Na₄Cu₃FeO₈ (P2/m, monoclinic); r2SCANh; E_form: -1.29 eV/atom
MgZr2Rh3 (P-3m1); r²SCAN; E_form: -0.84 eV/atom
PbCu₂TeSe₂ (Cmc2₁, orthorhombic); r2SCAN+rVV10; E_form: -0.20 eV/atom
CaYTl (P6₃/mmc, hexagonal); r²SCAN; E_form: -0.45 eV/atom
Fe₄CoAl₅ (P4/mmm, tetragonal); r²SCAN; E_form: -0.29 eV/atom
CCl₂F₂ (Fdd2, orthorhombic); HSE06+D3; E_form: -1.11 eV/atom
CaNi₂Zn₃ (P6/mmm, hexagonal); r²SCAN; E_form: -0.31 eV/atom
Ba₃Hf₂O₇ (I4/mmm, tetragonal); r2SCANh; E_form: -3.54 eV/atom
K₆ZnSe₄ (P6₃mc, hexagonal); r²SCAN; E_form: -1.29 eV/atom
Bi3GeSe6 (R3); rev-vdW-DF2; E_form: -0.23 eV/atom
Sr₂Ta₂O₇ (Cmcm, orthorhombic); HSE; E_form: -3.15 eV/atom
corundum-type Ti2O3 (R-3c); r²SCAN; E_form: -3.16 eV/atom; vs experimental value: formation enthalpy -1520.9 kJ/mol (β, 298 K)
SrZnSb₂ (P4/nmm, tetragonal); r2SCAN+rVV10; E_form: -0.69 eV/atom
LiPd3In4 (Im-3m); r²SCAN; E_form: -0.50 eV/atom
Y2Mo2O7 (Fd-3m); r2SCANh; E_form: -2.92 eV/atom
CuCo₂S₄ (Fd-3m, cubic); r²SCAN; E_form: -0.52 eV/atom